[MACE-MPA-0 (machine-learned potential)] rhombohedral Y2ScGaN4 in #166: elastic constant C44 = 82.52 GPa, Poisson's ratio (Hill average) = 0.286
[PET-OMat-S (machine-learned potential)] Fe2CoPd in P4/mmm: elastic constant C44 = 90.03 GPa